According to r2SCAN+rVV10, the reaction Si-N + NH3 → Si-NH2 + H-N of one molecule with one Si-N bond in amorphous silicon nitride with 20 at.% incorporated H (SiN:H, simulated as Si$_{44}$N$_{62}$H$_{26}$) (reactant complex, one representative bond of original length 1.71 Å between the attacked Si (bound to 4 N) and the leaving N (bound to 3 Si, at 111° and 131° to the bond)) (remark: the glass is a bond-switching model) has a d(Si–N) between the attacked and leaving atoms of 1.70 angstrom, a Si···N separation of the attacked centre and the guest molecule's N of 4.90 angstrom, a distance of the transferred hydrogen atom from the molecule's nitrogen atom of 1.01 angstrom and a leaving N–transferred H separation of 6.07 angstrom. At the r2SCAN+rVV10 level, the reaction Si-N + H2 → Si-H + H-N of one molecule with one Si-N bond in amorphous SiBCN with 8% H (modelled as Si28B24N54C8H10) (at one 1.97 Å bond picked for a low transition state, with the attacked Si bonded to 4 N, and the leaving N to 1 B and 3 Si at angles of 82°, 106° and 126° to the bond, in the product) (remark: the glass is a bond-switching model) shows a d(Si–N) between the attacked and leaving atoms of 2.83 angstrom, a distance between the attacked Si and the attacking H of the molecule of 1.52 angstrom, a distance between the attacking H of the molecule and the transferred H of 1.33 angstrom and a leaving N–transferred H separation of 1.05 angstrom.